{"compound": "V4AlB5", "space_group": "#38", "method": "TM", "remark": "doubtful: it includes the strain energy of another functional's geometry", "energy of mixing from V2B3 and V2Al3 in the Cmcm structure [meV/atom]": 94.13}